Within vdW-DF-C09, HgCdSb4S8 (space group C2/m, no. 12) is found to have an energy of mixing from HgSb2S4 and CdSb2S4 in the C2/m structure of 4.882 meV/atom.